DFT results

The etch step *Ta + *OH + HCl(g) → *Ta-Cl + H2O(g) (HCl turning OH into H2O) on amorphous Ta2O5 with an OH coverage of 4.7 nm⁻² (1.27 nm^2 surface supercell) was studied in HSE06-D3(BJ)//r2SCAN+rVV10 (remark: not checked against measurements; a barrierless path may exist; a higher saddle may lie on the way; one patch of a glass that a learned potential made; the saddle covers only a later part of the step; the saddle covers only part of the step; the surface is metastable, as it has a lower form), where its energy barrier of the back reaction from the adsorbed products equals 0.07 eV.
The reaction Al(CH3)3(g) → Al(CH3)2* + CH3* (dissociative adsorption) at two atoms of one trimer (bare As and bare As) on clean InAs(111)B-2×2 (1.92 nm² cell) was studied in r2SCAN+rVV10 (remark: this method missed its lab check on barriers; other bonds change too), where its energy barrier of the reverse step equals 0.06 eV.
Within rev-vdW-DF2//r2SCAN+rVV10, the reaction Cu(acac)2 → Cu(acac)* + acac* (dissociative adsorption) on bare Co(0001) (0.84 nm² cell) (remark: r2SCAN+rVV10 missed its lab check on barriers; a barrierless path may exist; a higher saddle may lie on the way; crowded by its periodic images; the saddle covers only a later part of the step; the saddle covers only part of the step) is found to have an energy barrier of the reverse step of 0.48 eV.
Within HSE06-D3(BJ)//r2SCAN+rVV10 with a ωB97M-V cluster correction, the etch step (*O)SiF3 + CF3(g) → *O• + SiF3(CF3)(g) (CF3• breaking the last Si-O back bond, from the Si side; once the site has reacted with 2 HF) on amorphous-phase SiO2, θ(F) = 4.1 nm⁻² (Si site with initial d(Si–F) = 1.56, 1.57, 1.57 Å and d(Si–O) = 1.60 Å, 1.45 nm² supercell) (remark: r2SCAN+rVV10 missed its lab check on barriers; a lower path may exist; one patch of a glass that a learned potential made; one site of one small amorphous model; other bonds change too; semilocal DFT tends to lower or remove radicals' barriers; the surface is metastable, as it has a lower form) is found to have an energy barrier of the back reaction from the adsorbed products of 0.83 eV and an overall energy barrier, desorption included (largest energy rise from any state to any later state) of 3.42 eV.
Within HISS, an O vacancy near the interface of SiO2 on the (0001) and (000-1) faces of 4H-SiC (5.2 Å into the amorphous SiO2 from interface 1, the Si face, (0001), of 4H-SiC against SiO2, total charge 0, reaction: Si-Si + NH3 → Si-NH2 + H-Si) (remark: one path at one site in one model; an end point may not be fully relaxed; not checked against measurements) is found to have an E_TS − E_FS of 2.55 eV.
Within HSE, a Ge dangling bond (backed by two Ge and one O) near the interface of GeO2 on Ge(001) (0.9 Å into the Ge from interface 1, total charge 0, reaction: Ge-H + NH3 → Ge-NH2 + H2) (remark: one path at one site in one model; the bonds that change differ from those named; an end point may not be fully relaxed; may include a change elsewhere in the stack; more than one step, with one saddle converged; not checked against measurements) is found to have an E_TS − E_FS of 1.93 eV.
Within RPBE, a vacant oxygen site near the boundary between amorphous SiO2 and the (-201) face of β-phase Ga2O3 (1.7 Å into the β-Ga2O3 from interface 1, total charge 0, reaction: the O vacancy + H2 → 2 H on its cations) (remark: one path at one site in one model; not checked against measurements) is found to have an E_TS − E_FS of 1.64 eV.
The etch step (*C)3CF + F(g) → (*C)2CF2 + *C• (F• breaking the C-C back bond) on diamond(111) with a full monolayer of F on the top C atoms, one each (0.88 nm^2 surface supercell) was studied in HSE06-D3(BJ)//r2SCAN+rVV10 (remark: this method missed its lab check on barriers; its electronic state is in doubt; semilocal DFT tends to lower or remove radicals' barriers), where its E_b,rev equals 1.28 eV.
Within HSE, a Ga dangling bond (backed by three N) near the interface of SiO2 on the polar faces of Al0.25Ga0.75N (0.6 Å into the Al0.25Ga0.75N from interface 1, the metal face, (0001), of Al0.25Ga0.75N against SiO2, total charge 0, reaction: among the atoms of Ga-H + HF, a step that breaks Ga-H and F-H and forms Al-F and H-H) (remark: one path at one site in one model; a more direct path may be much lower; an end point may not be fully relaxed; not checked against measurements) is found to have an E_TS − E_FS of 0.65 eV.
The etch step *WO + *O → WO2(g) (the W is an adatom, and takes O from the terrace) on W(110) with 3.5×10¹⁴ O/cm² on its terrace (1.13 nm^2 surface supercell) was studied in RPBE//r2SCAN+rVV10 (remark: not checked against measurements), where its energy barrier of the back reaction from the adsorbed products equals 0.34 eV.
The etch step HCl(g) → Cl (on 1 Hf) + H (on 1 O), with the surface's Hf-F and Hf-F formed, and O-Hf and Hf-F parted (HCl splitting its H-Cl bond, starting over Hf and O) on fluorinated (-111) facet of m-HfO2 carrying 18.3 F per square nanometre (1.31 nm^2 surface supercell) was studied in RPBE//r2SCAN+rVV10 (remark: not checked against measurements; a higher saddle may lie on the way; the saddle covers only a later part of the step; the saddle covers only part of the step; the surface is metastable, as it has a lower form), where its E_b,rev equals -0.07 eV.
Within rev-vdW-DF2//r2SCAN+rVV10, the etch step *GaBr + HBr(g) → *GaBr-Br + H (on 1 Sb), where Br is shared with Ga (HBr splitting its H-Br bond; once the site has reacted with 1 HBr) on unpassivated GaSb(110) surface (supercell cross-section 1.58 nm²) (remark: not checked against measurements; a barrierless path may exist; a higher saddle may lie on the way; the molecule first splits at other atoms; the saddle covers only a later part of the step; the saddle covers only part of the step) is found to have an E_a (reverse) of 0.16 eV.